We ran DFT-PBEsol on SrZn2PbTeSe3 (space group Pm, #6) and found that its static dielectric constant ε_0 is 15.1. We ran DFT-PBEsol on SrSeO4 (space group I4_1/a, #88) ((001) in-plane biaxial strain of -0.75%) and found that its strain energy is 0.712 meV/atom and its mean in-plane stress σ_∥ (positive = tensile) is -1.122 GPa. We ran PET-MAD-S 1.6 (machine-learned potential) on AuPt3 (space group I4/mmm, #139) and found that its volume is 15.8 Å3/atom. When Ir2Cu (space group I4/mmm) is calculated with r²SCAN+SOC, the density of states within about 0.2 eV of the Fermi energy is 0.944 states/eV per atom and the average Fermi velocity is 3.495 10⁵ m/s. When TaNiCu2 (space group P4mm, #99) is calculated with DFT-HSE06, the calculated VBM–CBM gap is 0.00 eV. We ran PET-MAD-S 1.6 (machine-learned potential) on Nb2Pt (space group I4/mcm, #140) ((001) in-plane biaxial strain of +0.8%) (remark: without LO-TO splitting) and found that its ω_max(Γ) is 264 cm-1. When MgV2O6 (space group C2/m, #12) ((010) in-plane biaxial strain of -0.8%) is calculated with r²SCANh, the calculated direct gap E_g,dir is 4.036 eV. We ran DFT (LDA) on C40 VSi2 (space group P6_422, #181) and found that its density of states within about 0.2 eV of the Fermi energy is 0.583 states/eV per atom. When In2Ga2AlSb5 (space group R3m) is calculated with DFT-HSE06, the heat of formation is -0.23 eV per atom. We ran DFT-HSE06 on Ta2AsP (space group Imm2, #44) and found that its calculated VBM–CBM gap is 0.00 eV. We ran WC on Mo2N (space group R-3m, #166) and found that its density of states within about 0.2 eV of the Fermi energy is 0.573 states/eV per atom and its average Fermi velocity is 4.023 10⁵ m/s. We ran DFT-PBEsol on K4SiGeP4 (space group I222, #23) (+1% uniaxial strain parallel to [001]) and found that its lowest optical phonon frequency at Γ (imaginary shown as negative) is 76.45 cm-1, its average ε_∞ is 5.905 and its static refractive index n(0) averaged over directions is 2.430.